Simulation summary

Crystal & Method & Remark & Result \\
\hline
Li-doped (10^16.5 cm⁻³) CuI alloyed with 33% CuBr and grown at 350 °C with an anion share of 1 & VASP (PBEsol with hybrid band edges) & - & base-10 logarithm of the hole concentration per cm³ 18.96; E$_{A}$ − E$_{V}$ 0.179 eV; log₁₀ of the charge carried by compensating defects in e per cm³ 18.49 \\
MoS2, doped with 10^16.1 cm⁻³ Ta, grown at 600 °C with anion share 0 and 10^−4 bar of hydrogen, annealed at 600 °C & our DFT code (r2SCAN) & hydrogen from H2 or its compound with the anion, whichever gives it the lower chemical potential & base-10 logarithm of the hole concentration per cm³ 16.07; log₁₀ of the solubility C$_{sol}$ in cm⁻³ 20.51; dopant chemical potential relative to saturation -1.33 eV \\
magnesium-doped GaP with a dopant concentration of 10^16.95 cm⁻³, annealed at 550 °C after growth at 845 °C, an anion share of 0.75 and a hydrogen partial pressure of 10^0 bar & our DFT code (r2SCAN) & - & base-10 logarithm of the hole concentration per cm³ 16.93; E$_{A}$ − E$_{V}$ 0.0392 eV; dopant chemical potential relative to saturation -0.779 eV \\
nitrogen-doped Cu$_{2}$O with a dopant concentration of 10^18.3 cm⁻³, annealed at 775 °C after growth at 1100 °C, an anion share of 1 and a hydrogen partial pressure of 10^−2 bar & VASP (PBEsol) & hydrogen from H2 or its compound with the anion, whichever gives it the lower chemical potential & base-10 logarithm of the hole concentration per cm³ 20.81; dopant chemical potential relative to saturation 0.458 eV \\
silicon (dopant: gallium, concentration: 10^18.78 atoms/cm³, growth temperature: 1200 °C) & VASP (PBEsol with hybrid band edges) & - & base-10 logarithm of the hole concentration per cm³ 18.68; log₁₀ of the solubility C$_{sol}$ in cm⁻³ 20.04; dopant chemical potential relative to saturation -0.570 eV \\
zinc-doped GaP with a dopant concentration of 10^18.5 cm⁻³, annealed at 500 °C after growth at 1000 °C, an anion share of 0.6 and a hydrogen partial pressure of 10^−2 bar & our DFT code (r2SCAN) & - & base-10 logarithm of the hole concentration per cm³ 18.37; log₁₀ of the solubility C$_{sol}$ in cm⁻³ 20.40; dopant chemical potential relative to saturation -0.985 eV \\
4H-SiC:Al ([Al] = 10^20.2 cm⁻³, growth temperature 1800 °C, anion share 0.8) & VASP (PBEsol with hybrid band edges) & - & base-10 logarithm of the hole concentration per cm³ 17.50; dopant chemical potential relative to saturation 0.281 eV \\
GaSe, doped with 10^18 cm⁻³ Be, grown at 850 °C with anion share 0.8 & our DFT code (r2SCAN) & - & base-10 logarithm of the hole concentration per cm³ 17.07; log₁₀ of the charge carried by compensating defects in e per cm³ 14.57; dopant chemical potential relative to saturation -0.0578 eV \\
Ge with 50% Si, doped with 10^19.5 cm⁻³ B, grown at 900 °C & our DFT code (r2SCAN) & - & base-10 logarithm of the hole concentration per cm³ 19.50; E$_{A}$ − E$_{V}$ 0.0172 eV; dopant chemical potential relative to saturation 0.0751 eV \\
As-doped (10^17.5 cm⁻³) ZnTe alloyed with 10% CdTe and grown at 500 °C with an anion share of 0.5 & VASP (PBEsol) & - & base-10 logarithm of the hole concentration per cm³ 17.46; dopant chemical potential relative to saturation -0.520 eV \\
SnS doped to 10^19.8 cm⁻³ with sodium and grown at 495 °C with the anion chemical potential a fraction 1 of the way from the anion-poor to the anion-rich limit & VASP (PBEsol with hybrid band edges) & - & base-10 logarithm of the hole concentration per cm³ 19.81; log₁₀ of the charge carried by compensating defects in e per cm³ 14.13; log₁₀ of the solubility C$_{sol}$ in cm⁻³ 20.22; dopant chemical potential relative to saturation -0.159 eV \\
GaSb doped to 10^19 cm⁻³ with cadmium and grown at 550 °C with the anion chemical potential a fraction 0.5 of the way from the anion-poor to the anion-rich limit & VASP (PBEsol) & - & base-10 logarithm of the hole concentration per cm³ 19.37; log₁₀ of the charge carried by compensating defects in e per cm³ 13.61; dopant chemical potential relative to saturation -0.384 eV \\
GaAs doped to 10^18 cm⁻³ with magnesium and grown at 600 °C with the anion chemical potential a fraction 0.7 of the way from the anion-poor to the anion-rich limit & VASP (PBEsol with hybrid band edges) & - & base-10 logarithm of the hole concentration per cm³ 17.96; E$_{A}$ − E$_{V}$ 0.0203 eV; log₁₀ of the charge carried by compensating defects in e per cm³ 14.71; dopant chemical potential relative to saturation -0.00842 eV \\
GaAs doped to 10^16.91 cm⁻³ with beryllium and grown at 650 °C with the anion chemical potential a fraction 0.1 of the way from the anion-poor to the anion-rich limit & HSE (33% exact exchange) defect energies in mass action & - & base-10 logarithm of the hole concentration per cm³ 16.89; log₁₀ of the solubility C$_{sol}$ in cm⁻³ 18.54; dopant chemical potential relative to saturation -0.597 eV \\
WS2, doped with 10^20.65 cm⁻³ Nb, grown at 1100 °C with anion share 0.6 & VASP (PBEsol) & - & base-10 logarithm of the hole concentration per cm³ 20.65; E$_{A}$ − E$_{V}$ 0.110 eV; log₁₀ of the solubility C$_{sol}$ in cm⁻³ 20.82; dopant chemical potential relative to saturation -0.132 eV \\
SnSe doped to 10^19.45 cm⁻³ with sodium and grown at 475 °C with the anion chemical potential a fraction 1 of the way from the anion-poor to the anion-rich limit & VASP (PBEsol with hybrid band edges) & - & base-10 logarithm of the hole concentration per cm³ 19.47; log₁₀ of the charge carried by compensating defects in e per cm³ 14.4; dopant chemical potential relative to saturation -0.182 eV \\